| formula | symmetry | system | functional | remark | result |
|---|---|---|---|---|---|
| hexagonal CdTe | No. 181 | self-trapped hole polaron | r²SCAN+rVV10 | no self-trapped carrier was found | self-trapping energy 0.00 eV |
| monoclinic AgAs3K2Se6 | No. 14 | - | r²SCAN+rVV10 | - | closest As–Se contact distance 2.33 Å; closest Ag–Se contact distance 2.63 Å; closest K–Se contact distance 3.32 Å |
| monoclinic C12H9I2N3Pb(20-1) surface | No. 9 | H-terminated, with H and C2HI beneath, from the bulk band edges | HSE06 | - | electron affinity χ 3.26 eV |
| rhombohedral Ba4Ca8Sr(0001) surface | No. 166 | Ba-terminated, with Ca and Ca beneath | r2SCAN | - | vacuum work function 2.21 eV |